Simulation summary

formula & space group & system & method & remark & result \\
\hline
amorphous Ga-Zn oxide (Ga:Zn = 1:1) & - & Zn atom (neighbours O at 1.94, 1.96, 1.96 and 1.96 Å; nearest metal Ga at 3.11 Å; 3.59 Å from the defect) at an O vacancy (charge +2; the missing O was bonded to 2 Ga and 1 Zn; nearest metals Ga at 2.0 Å, Ga at 2.1 Å, Zn at 2.1 Å, Ga at 2.2 Å and Ga at 3.2 Å) & LAK ΔSCF on r2SCAN geometries & not checked against measurements; a learned potential made the glass; includes a lasting rearrangement of the glass; without the cell's charged background, about 0.2 eV higher per unit of positive charge & zinc 2p core-level binding energy minus its mean value in the film without defects -0.64 eV \\
amorphous gallium-zinc oxide (2:1 Ga:Zn) & - & Zn atom (neighbours O at 1.95, 1.96 and 2.10 Å; H at 1.64 Å; nearest metal Ga at 2.91 Å; 1.64 Å from the defect) at an O vacancy holding one H (charge +1; as H on metal; the missing O was bonded to 2 Ga and 1 Zn; nearest metals Ga at 1.6 Å, Zn at 1.9 Å, Ga at 2.1 Å, Zn at 3.4 Å and Zn at 3.7 Å) & LAK ΔSCF on r2SCAN geometries & not checked against measurements; a learned potential made the glass; without the cell's charged background, about 0.2 eV higher per unit of positive charge & zinc 2p core-level binding energy minus its mean value in the film without defects -0.01 eV \\
amorphous Ga-Zn oxide (Ga:Zn = 1:5) & - & Zn atom (neighbours O at 1.90, 1.92 and 2.00 Å; H at 1.69 Å; nearest metal Zn at 2.77 Å; 1.69 Å from the defect) at interstitial H (charge -1; as H on metal; nearest metals Zn at 1.7 Å, Ga at 1.8 Å, Zn at 2.2 Å, Zn at 3.0 Å and Zn at 3.1 Å) & r2SCAN ΔSCF & not checked against measurements; a learned potential made the glass; usually not the lowest form at this charge; without the cell's charged background, about 0.2 eV higher per unit of positive charge & zinc 2p core-level binding energy minus its mean value in the film without defects -0.23 eV \\
amorphous In-Ga-Zn oxide (In:Ga:Zn = 1:1:4) & - & Zn atom (with a share of the trapped electrons; neighbours O at 1.94 and 2.06 Å; nearest metal Zn at 2.50 Å; 1.07 Å from the defect) at an O vacancy with one H 2.9 Å away (charge -1; as H on metal; the missing O was bonded to 4 Zn; the metals nearest to the vacant site are Zn at 1.1 Å, Zn at 1.6 Å, Zn at 2.2 Å, Zn at 3.2 Å and Zn at 3.3 Å) & LAK ΔSCF on r2SCAN geometries & not checked against measurements; a learned potential made the glass; metals trap two of the electrons, and in HSE06 such forms are almost never as stable as charge +1; includes a lasting rearrangement of the glass; without the cell's charged background, about 0.2 eV higher per unit of positive charge & zinc 2p core-level binding energy minus its mean value in the film without defects 0.37 eV \\
amorphous Ga-Zn oxide (Ga:Zn = 1:2) & - & metal atom (of those within 4 Å) whose 1s level changes most at an O vacancy (charge +2) & LAK ΔSCF on r2SCAN geometries & not checked against measurements; a learned potential made the glass; without the cell's charged background, about 0.2 eV higher per unit of positive charge; most sites include a lasting rearrangement of the glass & mean Zn 2p core-level binding-energy shift over 25 Zn sites (relative to the Zn mean in the defect-free film) 0.51 eV; lowest Zn 2p binding energy shift among 25 Zn sites with respect to the Zn average in the defect-free film -1.04 eV; XPS binding-energy shift of Zn 2p from the zinc average in the defect-free film (highest value among 25 sites where the probed atom is Zn) 1.09 eV; average Zn 2p binding energy shift of the 14 Zn atoms coordinated by 3 O, with respect to the Zn average in the defect-free film 0.72 eV; average Zn 2p binding energy shift of the 11 Zn atoms coordinated by 4 O, with respect to the Zn average in the defect-free film 0.24 eV \\
amorphous indium-zinc oxide (2:1 In:Zn) & - & Zn atom (neighbours O at 1.89, 2.06 and 2.08 Å; H at 1.74 Å; nearest metal Zn at 2.94 Å; 1.74 Å from the defect) at an O vacancy holding two H (charge +2; as one H on metal and a hydroxyl; the missing O was bonded to 1 In and 2 Zn; nearest metals Zn at 1.7 Å, In at 2.1 Å, Zn at 2.5 Å, In at 3.4 Å and In at 3.5 Å) & HSE06 ΔSCF on r2SCAN geometries & not checked against measurements; a learned potential made the glass; without the cell's charged background, about 0.2 eV higher per unit of positive charge & zinc 2p core-level binding energy minus its mean value in the film without defects 0.84 eV \\
zinc-blende ZnSe & F-43m & vacancy of Se next to a vacancy of Zn, charge 0, atom: Zn with 3 Se at 2.37 to 2.39 Å, 3.0 Å from the defect & r2SCAN ΔSCF & such values missed their lab check, which had only other elements & ΔEB(Zn 2p) relative to the perfect crystal 0.66 eV; initial-state component of the zinc 2p XPS chemical shift, referenced to the defect-free host 0.60 eV; final-state term of the Zn 2p CLS (referenced to the defect-free bulk) 0.06 eV \\
non-crystalline SiO2 layer over a non-crystalline InGaZnO4 underlayer & - & Zn atom (bonded to 3 O at 2.00 to 2.07 Å and 1 S at 2.56 Å; bonded to the added S; 2.7 Å into the amorphous InGaZnO4 from the interface) at an O vacancy with added S (charge 0; 1.5 Å into the amorphous InGaZnO4 from the interface) in a stack & PBEsol ΔSCF on HSE06 geometries & atoms' shifts narrowly missed their lab check; one small model of the interface & Zn 2p core-level shift relative to the same atom in the defect-free structure -0.10 eV; initial-state part of the defect-induced Zn 2p BE shift (same atom, with vs. without the defect) 0.05 eV; Zn 2p chemical shift due to final-state effects, relative to the same atom in the defect-free system -0.15 eV \\